First-principles data

CH₃NC(CH₃)NC adsorbed on the Co/Si-terminated CoSi(100) surface | r2SCAN+rVV10//rev-vdW-DF2 (remark: the same calculation in rev-vdW-DF2 missed its lab check; the slab's lower magnetic state isn't used) | formation energy taking CH₄(g), NH₃(g) and H₂(g) as reference states 5.12 eV
interstitial hydrogen near the interface between Si₃N₄ and Si(001), 1.5 Å into the amorphous Si3N4 from interface 1, bonded to 1 N at charge +1, bonded to 1 Si at charge -1, Fermi level at the VBM of Si, against H2 molecules | HISS (remark: one site in one model; not checked against measurements) | E_f (q = +1) -0.59 eV | E_f (q = -1) 1.96 eV
Ta((CH3)3CN)(N(CH3)2)2 adsorbed on N-terminated ε-TaN(10-11) | RPBE//rev-vdW-DF2 (remark: the same calculation in rev-vdW-DF2 missed its lab check) | ΔE_form (ref. Ta(s), CH₄(g), NH₃(g), H₂(g)) 5.90 eV
Cl interstitial in amorphous In-Ga-Zn-O (In:Ga:Zn = 3:2:1), at a site where it rests at charge -1 as a chloride ion, with Cl bonded to Ga at 2.41 Å, Zn at 2.63 Å, In at 2.68 Å, Fermi level at the conduction band minimum, against ½Cl2 | HSE06 (relaxed in HSE06) (remark: a learned potential made the glass; not checked against measurements; one site in one model) | E_f (q = -1) -0.75 eV
molecular N₂ at an interstitial site in a-In-Zn-O (In:Zn atomic ratio 1:3), void-adjacent site where it sits as molecular N₂ in charge state 0, neither N bonded to a metal, E_F at the CBM, relative to N₂ gas | HISS (remark: a learned potential made the glass; not checked against measurements; without dispersion; one site in one model) | E_f (q = 0) 1.59 eV
CH₂CH₂OH(ads) on Cl-precovered Rh(111) with an Cl areal density of 6.0 × 10^14 cm⁻², simulation cell of 1.01 nm² in the surface plane | rev-vdW-DF2 (remark: this method missed its lab check on clean surfaces) | formation energy taking CH₄(g), H₂O(g) and H₂(g) as reference states 1.50 eV | change in adsorbate binding energy from the clean surface (positive = weakened, negative = strengthened) 0.11 eV
interstitial Cl in amorphous Ga-Zn oxide (Ga:Zn = 2:1), at a site where it rests at charge -1 as a chloride ion, with Cl bonded to Ga at 2.26 Å, Zn at 2.55 Å, Fermi level at the conduction band minimum, against ½Cl2 | HISS (remark: a learned potential made the glass; not checked against measurements; one site in one model; includes a lasting rearrangement of the glass) | E_f (q = -1) -0.76 eV
O vacancy near where SiO₂ meets the (112̄0) face of 4H-SiC, 1.7 Å into the amorphous SiO2 from interface 2, at a site bonded to 2 Si, Fermi level at the VBM of 4H-SiC, against O2 molecules | HISS (remark: one site in one model; not checked against measurements) | E_f (q = 0) 5.93 eV | E_f (q = -1) 9.79 eV